DFT results

- ZrTiS4 (P2/m): r2SCAN meta-GGA hole mass (harmonic mean over directions) 0.307 m_e
- (100) Cs₅H₄Br surface (C2/m), 13.2 Å thick film: HSE06 hybrid DFT calculated smallest direct gap 3.123 eV
- Al₂In₂CaSrTe₈ (P422): PET-MAD-S 1.6+D3(BJ) (machine-learned potential) formation energy -0.93 eV/atom
- HgAuRbS₂ (P1̄): HISS calculated widest gap near the Fermi level 2.828 eV, calculated gap between filled and empty levels 2.828 eV
- (101) Mn₂GeSe₄ surface (I4̄2m), 5.1 Å thick film: r2SCAN meta-GGA (remark: not the ground state) surface energy 0.25 J/m2
- PdLi₂TeO₆ (R3), Sb_Te center, 1/4 substitution: r2SCAN+rVV10 substitution energy 0.44 eV
- MgGeO₃, film with its surfaces parallel to the (110) planes, roughly 8 Å in thickness, outermost O sites occupied by Se: r2SCAN meta-GGA ionization potential 5.07 eV
- TaMo2N3 (P-31m): HSE06 hybrid DFT calculated band gap 0.00 eV